underdense amorphous InGaZnO₄ of density 4.75 g/cm³, O atom (of a hydroxyl; neighbours Zn at 1.98 Å (which has 4 O), Zn at 2.10 Å (3 O), In at 2.44 Å (5 O); H at 0.976 Å; 0.98 Å from the defect) at two interstitial H from a split H2 (charge 0; as one H on metal and a hydroxyl; the metals nearest to either H are In at 1.7 Å, Zn at 2.4 Å, Zn at 2.4 Å, In at 2.8 Å and Zn at 3.4 Å) / LAK on r2SCAN geometries (remark: such values missed their lab check; a learned potential made the glass; the structure isn't a minimum in HSE06) / NQCC C_Q for ¹⁷O: -5.99 MHz / quadrupolar asymmetry parameter ηQ: 0.32
a-In–Ga–Zn–O with cation ratio In:Ga:Zn = 1:2:1, O atom (bonded to 1 In, 1 Ga and 2 Zn at 1.97 to 2.22 Å), pristine, quenched model 8 / r2SCAN (remark: such values missed their lab check; a learned potential made the glass) / NQCC C_Q for ¹⁷O: 2.45 MHz / quadrupolar asymmetry parameter ηQ: 0.05
a-In–Ga–Zn–O with cation ratio In:Ga:Zn = 2:1:1, O atom (bonded to 3 In and 1 Ga; 2.60 Å from the defect) at an O vacancy holding two H (charge 0; as two H on metals; the missing O was bonded to 1 In, 2 Ga and 1 Zn; nearest metals Ga at 1.7 Å, Zn at 1.8 Å, In at 2.2 Å, Ga at 3.1 Å and In at 3.7 Å) / LAK on r2SCAN geometries (remark: such values missed their lab check; a learned potential made the glass; the sign means little, as η is near 1) / NQCC C_Q for ¹⁷O: 1.59 MHz
non-crystalline In-Ga oxide of metal composition In:Ga = 1:2, O atom (bonded to 1 In and 3 Ga; 2.69 Å from the defect) at an O vacancy holding one H (charge +1; as H on metal; the missing O was bonded to 3 Ga; nearest metals Ga at 1.9 Å, Ga at 2.3 Å, Ga at 2.7 Å, Ga at 2.9 Å and Ga at 2.9 Å) / LAK on r2SCAN geometries (remark: such values missed their lab check; a learned potential made the glass) / NQCC C_Q for ¹⁷O: 3.49 MHz
amorphous In-Ga-Zn oxide (In:Ga:Zn = 3:1:1), O atom (bonded to 2 In and 2 Ga; 3.90 Å from the defect) at an O vacancy holding one H (charge +1; as H on metal; the missing O was bonded to 3 In; nearest metals In at 2.0 Å, In at 2.1 Å, In at 2.3 Å, Zn at 2.8 Å and Ga at 3.3 Å) / HSE06 on r2SCAN geometries (remark: such values missed their lab check; a learned potential made the glass; includes a lasting rearrangement of the glass) / NQCC C_Q for ¹⁷O: -3.73 MHz
a-In–Ga–Zn–O with cation ratio In:Ga:Zn = 5:1:3, O atom (bonded to 1 In, 1 Ga and 1 Zn; 1.68 Å from the defect) at interstitial H (charge +1; as a hydroxyl; nearest metals Ga at 2.3 Å, In at 2.5 Å, Ga at 2.8 Å, In at 2.9 Å and Zn at 3.0 Å) / LAK on r2SCAN geometries (remark: such values missed their lab check; a learned potential made the glass; includes a lasting rearrangement of the glass) / NQCC C_Q for ¹⁷O: 2.79 MHz
a-In–Ga–Zn–O with cation ratio In:Ga:Zn = 2:3:1, O atom (bonded to 1 In and 2 Ga; 3.10 Å from the defect) at interstitial H (charge -1; as a hydroxyl; nearest metals In at 2.3 Å, Ga at 2.5 Å, Ga at 2.6 Å, Ga at 2.7 Å and Zn at 3.0 Å) / r2SCAN (remark: such values missed their lab check; a learned potential made the glass; metals trap two of the electrons, and in HSE06 such forms are almost never as stable as charge +1; includes a lasting rearrangement of the glass) / NQCC C_Q for ¹⁷O: 5.75 MHz / quadrupolar asymmetry parameter ηQ: 0.28
amorphous Ga-Zn oxide (Ga:Zn = 2:1), O atom (bonded to 2 Ga and 2 Zn; to 1 Ga and 2 Zn without the defect; 3.81 Å from the defect) at an O vacancy (charge 0; the missing O was bonded to 2 Ga and 2 Zn; nearest metals Zn at 2.1 Å, Ga at 2.2 Å, Ga at 2.2 Å, Zn at 2.3 Å and Ga at 3.5 Å) / LAK on r2SCAN geometries (remark: such values missed their lab check; a learned potential made the glass) / NQCC C_Q for ¹⁷O: -2.91 MHz
non-crystalline In-Zn oxide of metal composition In:Zn = 5:1, O atom (of a hydroxyl; neighbours Zn at 2.17 Å (which has 4 O), In at 2.20 Å (5 O), In at 2.34 Å (3 O); H at 1.009 Å; 1.01 Å from the defect) at interstitial H (charge -1; as a hydroxyl; nearest metals Zn at 2.2 Å, In at 2.4 Å, In at 2.5 Å, In at 2.7 Å and In at 3.1 Å) / r2SCAN (remark: such values missed their lab check; a learned potential made the glass; the structure isn't a minimum in HSE06; it may ionize in a larger cell; metals trap two of the electrons, and in HSE06 such forms are almost never as stable as charge +1; includes a lasting rearrangement of the glass) / NQCC C_Q for ¹⁷O: -3.36 MHz / quadrupolar asymmetry parameter ηQ: 0.82
amorphous In-Zn oxide (In:Zn = 1:5), O atom (bonded to 2 In and 2 Zn at 2.01 to 2.32 Å), defect-free, quenched sample 4 / r2SCAN (remark: such values missed their lab check; a learned potential made the glass) / NQCC C_Q for ¹⁷O: 3.55 MHz / quadrupolar asymmetry parameter ηQ: 0.36
amorphous Ga-Zn oxide (Ga:Zn = 1:5), O atom (bonded to 4 Zn; 3.44 Å from the defect) at interstitial H (charge -1; as H on metal; nearest metals Zn at 1.7 Å, Zn at 1.8 Å, Zn at 2.9 Å, Zn at 3.0 Å and Ga at 3.1 Å) / r2SCAN (remark: such values missed their lab check; a learned potential made the glass; usually not the lowest form at this charge) / NQCC C_Q for ¹⁷O: 2.58 MHz / quadrupolar asymmetry parameter ηQ: 0.27
non-crystalline Ga-Zn oxide of metal composition Ga:Zn = 1:1, O atom (bonded to 2 Ga and 2 Zn; to 2 Ga and 1 Zn without the defect; 3.39 Å from the defect) at an O vacancy holding one H (charge -1; as H on metal; the missing O was bonded to 2 Ga and 1 Zn; nearest metals Ga at 1.2 Å, Ga at 1.8 Å, Zn at 2.1 Å, Ga at 3.4 Å and Ga at 3.7 Å) / r2SCAN (remark: such values missed their lab check; a learned potential made the glass; metals trap two of the electrons) / NQCC C_Q for ¹⁷O: 3.06 MHz / quadrupolar asymmetry parameter ηQ: 0.79
a-In–Ga–Zn–O with cation ratio In:Ga:Zn = 2:1:3, O atom (bonded to 1 Ga and 2 Zn; 2.83 Å from the defect) at an O vacancy holding two H (charge +2; as one H on metal and a hydroxyl; the missing O was bonded to 1 Ga and 3 Zn; nearest metals Zn at 1.9 Å, Zn at 2.0 Å, Zn at 2.3 Å, Ga at 3.1 Å and Zn at 3.4 Å) / HSE06 on r2SCAN geometries (remark: such values missed their lab check; a learned potential made the glass) / NQCC C_Q for ¹⁷O: 4.30 MHz
a-In–Ga–Zn–O with cation ratio In:Ga:Zn = 1:1:4, O atom (bonded to 2 In and 2 Zn; 3.43 Å from the defect) at an O vacancy holding one H (charge -1; as H on metal; the missing O was bonded to 1 In and 2 Zn; nearest metals Zn at 1.6 Å, Zn at 1.8 Å, In at 1.8 Å, In at 2.8 Å and Zn at 2.8 Å) / HSE06 on r2SCAN geometries (remark: such values missed their lab check; a learned potential made the glass; metals trap two of the electrons, and in HSE06 such forms are almost never as stable as charge +1) / NQCC C_Q for ¹⁷O: -3.04 MHz
non-crystalline In-Ga oxide of metal composition In:Ga = 1:5, O atom (bonded to 3 Ga; 2.13 Å from the defect) at an O vacancy with two H 4.0 and 5.8 Å away (charge +2; as one H on metal and a hydroxyl; the missing O was bonded to 3 Ga; the metals nearest to the vacant site are Ga at 2.1 Å, Ga at 2.2 Å, Ga at 2.6 Å, Ga at 2.8 Å and Ga at 3.0 Å) / LAK on r2SCAN geometries (remark: such values missed their lab check; a learned potential made the glass; includes a lasting rearrangement of the glass) / NQCC C_Q for ¹⁷O: 3.52 MHz
amorphous In-Ga-Zn oxide (In:Ga:Zn = 1:1:2), O atom (bonded to 1 In, 1 Ga and 2 Zn at 1.87 to 2.16 Å), defect-free, quenched sample 8 / r2SCAN (remark: such values missed their lab check; a learned potential made the glass; the sign means little, as η is near 1) / NQCC C_Q for ¹⁷O: 3.09 MHz / quadrupolar asymmetry parameter ηQ: 0.92